According to rev-vdW-DF2 on r²SCAN+rVV10 geometries, the reaction Ga-O + HCl → Ga-Cl + H-O of one molecule with one Ga-O bond in amorphous phase of Ga<sub>2</sub>O<sub>3</sub> (one scissile bond of 2.03 Å picked for a low-energy TS, attacked Ga centre bearing 5 O, departing O bearing 4 Ga at 92°, 94° and 138° to the scissile bond) (remark: the same calculation in r2SCAN+rVV10 missed its lab check on reaction energies; a learned potential made the glass; other bonds change too; the search is unsure in glasses with a metal; the molecule splits at another bond first) has an overall reaction energy from the free gas molecule and guest-free glass to the product (negative if downhill) of 0.03 eV.
According to HSE06-D3(BJ)//r²SCAN+rVV10, the etch step F2(g) → F (on 1 Cu) + F (on 3 Cu), with the surface's Cu-Cu and Cu-Cu formed, and Cu-Cu and Cu-Cu parted (F2 breaking its F-F bond) on bare (111)-oriented Cu<sub>2</sub>O substrate (simulation cell of 1.24 nm²) (remark: not checked against measurements; a state is metallic, and so sensitive to the k-mesh; its electronic state is in doubt; the surface is metastable, as it has a lower form) has a reaction energy from separated reactants to product of -4.82 eV.
According to RPBE//r²SCAN+rVV10, the etch step *RuF4 + *F → RuF5(g) (the Ru is an adatom, and takes F from the terrace) on Ru(10-10) with 4.4 F per nm² on its terrace (0.92 nm² cell) (remark: not checked against measurements; its electronic state is in doubt; r2SCAN+rVV10's magnetism here may be an artefact) has a reaction energy to the most stable adsorbed product state found of 0.24 eV.
At the HSE06-D3(BJ)//r²SCAN+rVV10 level, the reaction Br* + H* → HBr(g) (recombinative desorption) at facing atoms of two dimer rows (Ge-Br and Ge-H) on Ge(001)-(2×1) with all other surface sites capped by H (A = 2.56 nm² per surface cell) (remark: not checked against measurements; its electronic state is in doubt) shows a reaction energy to the separated products of 2.65 eV, a ΔE<sub>rxn</sub> (adsorbed products, before desorption) of 2.28 eV and a desorption energy E<sub>des</sub> (gaseous product) of 0.37 eV.
At the optB88-vdW//rev-vdW-DF2 level, the reaction of adsorbed Al(CH<sub>3</sub>)<sub>2</sub> with adsorbed ZrCl<sub>4</sub> to adsorbed Al(CH<sub>3</sub>)<sub>2</sub>Cl and adsorbed ZrCl<sub>3</sub> on Al-terminated D0₂₃-ZrAl<sub>3</sub>(110) (remark: this method puts whole depositions too far uphill) shows a reaction energy with each species adsorbed separately of 0.44 eV.
At the r²SCAN+rVV10//rev-vdW-DF2 level, AlHCl2(a) → AlCl2(a) + H(a) on the Al-terminated (100) face of NiAl (remark: this method puts whole depositions too far uphill) shows a reaction energy with each species adsorbed separately of 0.03 eV.
At the rev-vdW-DF2 level, the reaction Mo(C6H6)2* → Mo(C6H6)* + C6H6* on Mo/N-terminated β-Mo2N(001) (remark: this method puts whole depositions too far uphill; an adsorbed state has a lower form, perhaps behind a barrier) shows a reaction energy with each species adsorbed separately of -2.69 eV.
At the optB88-vdW//rev-vdW-DF2 level, Ir(cyclo[C(CH<sub>2</sub>CH<sub>2</sub>)CHCHCHCH])(cod)* dissociation on Ir(100) (yielding Ir(cod)* + cyclo[C(CH<sub>2</sub>CH<sub>2</sub>)CHCHCHCH]*) (cod: 1,5-cyclooctadiene) (remark: this method puts whole depositions too far uphill; an adsorbate's ring lies on the surface, and has nearly left its metal) shows a reaction energy with each species adsorbed separately of -1.14 eV.
According to r²SCAN+rVV10//rev-vdW-DF2, the dissociation of adsorbed CHC(O)CHCO into adsorbed CC(O)CHCO and H on Rh(100) (remark: not checked against measurements) has a reaction energy with each species adsorbed separately of 0.02 eV.
According to r²SCAN+rVV10, the reaction O-H* + ScCp3 → O-Sc(C5H5)2* + CpH (first ligand exchange) on (101)-oriented alpha-cristobalite SiO<sub>2</sub> with a silanol number of 4.9 OH/nm2 (all single silanols) (in-plane supercell area of 1.63 nm²) (remark: not checked against measurements) has a reaction energy from separated reactants to separated products of -1.08 eV, an overall reaction energy at the most favourable site found (isolated reactants → isolated products) of -1.30 eV, an energy of the adsorbed products relative to the separated reactants, prior to desorption of -1.66 eV and a desorption energy of the gaseous byproduct of 0.58 eV.
According to r²SCAN+rVV10//rev-vdW-DF2, adsorbed Mo(C<sub>6</sub>H<sub>6</sub>)<sub>2</sub> splitting into adsorbed Mo(C<sub>6</sub>H<sub>6</sub>) and C<sub>6</sub>H<sub>6</sub> on tetragonal MoSi<sub>2</sub>(110) with Mo/Si termination (remark: this method puts whole depositions too far uphill) has a reaction energy with each species adsorbed separately of -2.00 eV.
At the HSE06-D3(BJ)//r²SCAN+rVV10 level, the etch step (*Ge)GeF3 + *Ge-F → *Ge + *Ge + GeF4(g) (GeF4 leaving, with a neighbour's F; once the site has reacted with 2 F2) on Si<sub>0.5</sub>Ge<sub>0.5</sub>(100)-(2×1) with its dimer atoms each bearing one F (surface area of 1.22 nm² per cell) (remark: r2SCAN+rVV10 missed its lab check on desorption; one random arrangement of the alloy) shows a reaction energy to the separated products of 1.48 eV and a desorption energy of the product molecule of 0.45 eV.
According to RPBE//rev-vdW-DF2, the reaction SiH<sub>4</sub>* + Br* -> SiH<sub>3</sub>* + HBr* on silicon-terminated Mo<sub>3</sub>Si(110) precovered with 7.4 Br/nm² (in-plane cell area 1.35 nm²) (remark: not checked against measurements; the layer rearranges into a higher form than its reference, and a lower one may exist; an adsorbed state may be short-lived) has a reaction energy with each species adsorbed separately of 0.60 eV.
At the r²SCAN+rVV10 level, the reaction In-O + HBr → In-Br + H-O of one molecule with one In-O bond in amorphous InGaZnO4 (at one 2.07 Å bond picked for a low product, with the attacked In bonded to 6 O, and the leaving O to 1 Ga and 2 In at angles of 98° and 159° to the bond) (remark: this method missed its lab check on reaction energies; a learned potential made the glass; other bonds change too; the search is unsure in glasses with a metal; the molecule falls apart with no barrier) shows an overall reaction energy from the free gas molecule and guest-free glass to the product (negative if downhill) of -0.36 eV.
According to rev-vdW-DF2//r²SCAN+rVV10, the reaction Al(CH3)2* → AlCH3* + CH3* (decomposition of an adsorbed fragment; the group's CH3 moves to a surface Al atom that is three or more bonds from its site, and its Al atom bonds to a surface N atom that is two bonds from its site) at two bonded surface atoms (Al-H and N-Al(CH3)2) on otherwise bare AlN(10-10) surface (in-plane supercell area of 1.23 nm²) (remark: not checked against measurements) has a ΔE of -0.32 eV and a reaction energy (to the product, at the best site found) of -0.58 eV.
At the optB88-vdW//rev-vdW-DF2 level, SiH<sub>3</sub>Cl(ads) → SiH<sub>3</sub>(ads) + Cl(ads) over EtCp-precovered (1.9 per nm²) Co/Si-terminated CoSi(100) (in-plane cell area 1.56 nm²) (remark: not checked against measurements; it may split as it lands) shows a reaction energy with each species adsorbed separately of -0.17 eV.
At the r²SCAN on r²SCAN+rVV10 geometries level, the reaction W-O + HBr → W-Br + H-O of one molecule with one W-O bond in amorphous phase of WO<sub>3</sub> (single reaction site picked for a low TS: breaking bond 2.02 Å, first shell of attacked W 5 O, first shell of leaving O 2 W, angle at leaving atom 145°) (remark: the same calculation in r2SCAN+rVV10 missed its lab check on reaction energies; a learned potential made the glass; other bonds change too; its cells are open ones, with large voids; the search is unsure in glasses with a metal; the molecule splits at another bond first; the attacked bond doesn't fully break) shows an overall reaction energy from the free gas molecule and guest-free glass to the product (negative if downhill) of -0.54 eV.
According to r²SCAN+rVV10//rev-vdW-DF2, the reaction Al(CH3)Cl* → AlCl* + CH3* on Al/Rh-terminated RhAl(110) precovered with 5.9 Al(CH3) per nm² (1.01 nm² cell) (remark: this method puts whole depositions too far uphill; the layer rearranges into a higher form than its reference, and a lower one may exist) has a reaction energy with each species adsorbed separately of 1.23 eV.
According to r²SCAN+rVV10//rev-vdW-DF2, the reaction CH* → C* + H* on Sc/Si-terminated ScSi(010) (axes c < a < b) (remark: not checked against measurements) has a reaction energy with each species adsorbed separately of 0.59 eV.
At the PBE0-D3(BJ) on r²SCAN+rVV10 geometries level, the reaction Ge-Ge + HCl → Ge-Cl + H-Ge of one molecule with one Ge-Ge bond in amorphous phase of GeSe (scission of a representative 2.47 Å Ge–Ge bond, attacked end attached to 2 Se and 2 Ge, leaving end to 2 Se and 2 Ge at 91°, 102° and 151° relative to the scissile bond) (remark: the same calculation in r2SCAN+rVV10 missed its lab check on reaction energies; a learned potential made the glass) shows an overall reaction energy from the free gas molecule and guest-free glass to the product (negative if downhill) of 1.41 eV.
According to optB88-vdW//rev-vdW-DF2, the reaction Al(C2H5)2(acac)* → Al(C2H5)(acac)* + C2H5* on Al-terminated Ni2Al3(10-11) (acac: acetylacetonate) (remark: this method puts whole depositions too far uphill) has a reaction energy with each species adsorbed separately of -0.45 eV.
At the rev-vdW-DF2 level, the SiH<sub>3</sub>–Cl bond-breaking step SiH<sub>3</sub>Cl* → SiH<sub>3</sub>* + Cl* on Ni-terminated δ-Ni<sub>2</sub>Si(100) (b < a < c) with 13.4 Si nm⁻² preadsorbed (in-plane cell area 1.05 nm²) (remark: not checked against measurements; the surface itself rearranges) shows a reaction energy with each species adsorbed separately of -1.36 eV.
At the HSE06-D3(BJ)//r²SCAN+rVV10 level, the ligand transfer F* + Ga(CH3)3 → CH3* + GaF(CH3)2, which hands CH3 to a top Al atom (originally bonded to 4 F and 2 O) on amorphous-phase AlOF (surface area of 1.39 nm² per cell) (remark: not checked against measurements; one site of one small amorphous model; the ligand ends on another atom; the starting site has a lower form) shows a reaction energy from the separated reactants to the separated products of 0.85 eV and a desorption energy of the product molecule of 1.08 eV.
According to rev-vdW-DF2//r²SCAN+rVV10, the etch step (*NH)2(*O)Si(OH) + HF(g) + NH3(g) → (*NH)2SiF(OH) + *OH + NH3(g) (HF breaking the Si-O back bond, with NH3 as the proton's relay) on amorphous Si2N2O with 1.7 NH2, 3.4 OH and 3.4 NH per nm² (at the Si that starts bonded to O at 1.62, O at 1.66, N at 1.70 and N at 1.73 Å, whose 1.66 Å bond breaks, 1.18 nm² cell) (remark: not checked against measurements; its edge-sharing tetrahedra may be unusually reactive; one patch of a glass that a learned potential made; one site of one small amorphous model; the surface is metastable, as it has a lower form) has a reaction energy from separated reactants to separated products of -0.81 eV, a ΔE (separated reactants → adsorbed products) of -1.31 eV and a desorption energy E<sub>des</sub> of the volatile product of 0.50 eV.
According to r²SCAN+rVV10, the reaction Zr-O + HBr → Zr-Br + H-O of one molecule with one Zr-O bond in amorphous phase of ZrO<sub>2</sub> (single reaction site picked for a low TS: breaking bond 1.94 Å, first shell of attacked Zr 6 O, first shell of leaving O 2 Zr, angle at leaving atom 150°) (remark: this method missed its lab check on reaction energies; a learned potential made the glass; other bonds change too; the search is unsure in glasses with a metal; the molecule falls apart with no barrier; the attacked bond doesn't fully break) has an overall reaction energy from the free gas molecule and guest-free glass to the product (negative if downhill) of -0.41 eV.
According to RPBE//rev-vdW-DF2, SiClF<sub>2</sub>* → SiClF* + F* on Co/Si-terminated CoSi<sub>2</sub>(110) (remark: not checked against measurements) has a reaction energy with each species adsorbed separately of 0.31 eV.
At the rev-vdW-DF2//r²SCAN+rVV10 level, the etch step (*Si)GeH2Cl + H(g) → *Si• + GeH3Cl(g) (H• breaking the last Ge-Si back bond, from the Ge side) on slab of Si(111) whose top-layer atoms are each capped with one H (simulation cell of 1.15 nm²) (remark: not checked against measurements) shows a reaction energy from separated reactants to separated products of -0.80 eV, a ΔE (separated reactants → adsorbed products) of -1.07 eV and a desorption energy E<sub>des</sub> of the volatile product of 0.27 eV.
According to rev-vdW-DF2, the decomposition of HCHO* to CH<sub>2</sub>* + O* on the (110) surface of molybdenum precovered with ethylbenzene at 1.7 molecules per square nanometer (1.75 nm² cell, PhEt: ethylbenzene) (remark: not checked against measurements; the search may have missed a lower arrangement of the layer) has a reaction energy with each species adsorbed separately of -1.61 eV.
According to RPBE//rev-vdW-DF2, the reaction Ti(N(CH3)2)2Cl* → Ti(N(CH3)2)2* + Cl* on Si/Ti-terminated C54-TiSi2(131) (axes a < b < c) (remark: this method puts whole depositions too far uphill) has a reaction energy with each species adsorbed separately of -0.01 eV.
According to rev-vdW-DF2, the reaction SiH3CH3* → CH3* + SiH3* on Si-terminated HfSi(210) (axes b < c < a) (remark: not checked against measurements) has a reaction energy with each species adsorbed separately of 0.50 eV.
According to r²SCAN on r²SCAN+rVV10 geometries, the reaction Zn-O + NH3 → Zn-NH2 + H-O of one molecule with one Zn-O bond in amorphous ZnSnO3 (at one 1.96 Å bond picked for a low product, with the attacked Zn bonded to 4 O, and the leaving O to 3 Zn and 1 Sn at angles of 98°, 109° and 148° to the bond) (remark: the same calculation in r2SCAN+rVV10 missed its lab check on reaction energies; a learned potential made the glass; other bonds change too; the search is unsure in glasses with a metal; the attacked bond doesn't fully break; includes a lasting rearrangement of the glass) has an overall reaction energy from the free gas molecule and guest-free glass to the product (negative if downhill) of 0.54 eV.
According to rev-vdW-DF2, the reaction Al(CH3)3* → Al(CH3)2* + CH3* on Al-terminated RuAl(100) precovered with 2.5 Me-amd per nm² (1.61 nm² cell, Me-amd: N,N'-dimethylacetamidinate) (remark: this method puts whole depositions too far uphill) has a reaction energy with each species adsorbed separately of 0.08 eV.